Computed values

HSE06 (on a learned potential's structures, which DFT didn't relax again where its forces were small, with any size correction from that potential's own relaxations, and in HSE06's lattice) gives scandium orthovanadate [Cmcm] (ion: H, by: interstitial, directions: 3) an energy barrier for interstitial hydrogen migration in three dimensions with the HSE06 hybrid functional of 1.25 eV. G0W0 from r²SCAN predicts that B2 Cd7 F8 S6 [P-4] has a computed QP gap at the G0W0 level of 2.82 eV. r²SCAN gives KAgF2 [P63/mmc] a density ρ of 4.69 g/cm3, an energy relative to the most stable decomposition products of 51 meV atom⁻¹ and a cohesive energy Ec of 3.37 eV/atom. r²SCAN gives Ag1 Cs2 Te4 V1 [Fddd] a r2SCAN-calculated ε_inf of 6.04.